Calculated properties

| Crystal | Case | Functional | Remark | Result |
|---|---|---|---|---|
| amorphous In-Ga-Zn-O (In:Ga:Zn = 1:4:1) | O atom (bonded to 1 In, 2 Ga and 1 Zn; 2.57 Å from the defect) at an O vacancy (charge +2; the missing O was bonded to 1 In, 2 Ga and 1 Zn; nearest metals Ga at 1.9 Å, Zn at 2.2 Å, In at 2.3 Å, Ga at 2.4 Å and Ga at 3.5 Å) | LAK on r2SCAN geometries | such values missed their lab check; a learned potential made the glass; includes a lasting rearrangement of the glass | ¹⁷O QCC (C_Q) -2.79 MHz |
| a-InGaO (In:Ga = 1:2) | O atom (bonded to 2 In and 1 Ga; 3.88 Å from the defect) at interstitial H (charge +1; as a hydroxyl; nearest metals Ga at 2.5 Å, In at 2.9 Å, In at 2.9 Å, Ga at 3.0 Å and Ga at 3.2 Å) | HSE06 on r2SCAN geometries | such values missed their lab check; a learned potential made the glass; the structure isn't a minimum in HSE06 | ¹⁷O QCC (C_Q) 5.66 MHz |
| amorphous In-Ga-Zn-O (In:Ga:Zn = 2:1:3) | O atom (bonded to 2 In and 2 Zn; 3.30 Å from the defect) at interstitial H (charge +1; as a hydroxyl; nearest metals Ga at 2.5 Å, In at 2.5 Å, Ga at 2.8 Å, Zn at 2.9 Å and In at 2.9 Å) | HSE06 on r2SCAN geometries | such values missed their lab check; a learned potential made the glass | ¹⁷O QCC (C_Q) -2.87 MHz |
| a-GaZnO (Ga:Zn = 2:1) | O atom (bonded to 2 Ga and 1 Zn at 1.83 to 1.96 Å), defect-free, quenched sample 5 | r2SCAN with semicore states | such values missed their lab check; a learned potential made the glass | ¹⁷O QCC (C_Q) 5.22 MHz |
| a-InZnO (In:Zn = 2:1) | O atom (bonded to 3 In and 1 Zn; 3.69 Å from the defect) at interstitial H (charge +1; as a hydroxyl; nearest metals In at 2.6 Å, In at 2.6 Å, In at 2.9 Å, In at 3.4 Å and In at 3.5 Å) | DFT (r2SCAN) | such values missed their lab check; a learned potential made the glass | ¹⁷O QCC (C_Q) -1.52 MHz; EFG asymmetry parameter η 0.26 |
| amorphous In-Ga-Zn-O (In:Ga:Zn = 3:2:1) | O atom (neighbours In at 2.06 Å (which has 4 O), In at 2.21 Å (5 O), In at 2.21 Å (6 O), In at 2.37 Å (6 O); 2.76 Å from the defect) at an O vacancy (charge +2; the missing O was bonded to 4 In; nearest metals In at 2.2 Å, In at 2.4 Å, In at 2.5 Å, In at 2.5 Å and In at 3.0 Å) | HSE06 on r2SCAN geometries | such values missed their lab check; a learned potential made the glass | ¹⁷O QCC (C_Q) -3.00 MHz; EFG asymmetry parameter η 0.56 |
| amorphous In-Ga-Zn-O (In:Ga:Zn = 1:2:1) | O atom (bonded to 2 Ga and 1 Zn; 3.13 Å from the defect) at an O vacancy holding two H (charge +2; as one H on metal and a hydroxyl; the missing O was bonded to 2 In, 1 Ga and 1 Zn; nearest metals Zn at 2.0 Å, In at 2.2 Å, In at 2.3 Å, Ga at 2.5 Å and In at 3.4 Å) | LAK on r2SCAN geometries | such values missed their lab check; a learned potential made the glass | ¹⁷O QCC (C_Q) 4.33 MHz |
| a-InGaO (In:Ga = 3:1) | O atom (bonded to 4 In; 2.63 Å from the defect) at an O vacancy (charge +2; the missing O was bonded to 3 In and 1 Ga; nearest metals In at 2.2 Å, Ga at 2.2 Å, In at 2.3 Å, In at 2.5 Å and In at 3.3 Å) | LAK on r2SCAN geometries | such values missed their lab check; a learned potential made the glass; the structure isn't a minimum in HSE06 | ¹⁷O QCC (C_Q) 2.17 MHz |